Computed values

crystal & system & functional & mean static dielectric constant at fixed strain & lowest principal clamped static permittivity ε^S & intermediate principal clamped static permittivity ε^S & largest principal low-frequency dielectric constant, clamped (fixed strain) \\
\hline
Hf$_{0.5}$Zr$_{0.5}$O$_2$:Sc,Cl (P21/c monoclinic) with 6.25% cation-site Sc and 3.12% anion-site Cl & zero external stress, random alloy modelled by one Hf$_{15}$Zr$_{15}$Sc$_2$O$_{62}$Cl$_2$ SQS & DFT-r2SCAN & 19.6 & 16.4 & 20.6 & 21.7 \\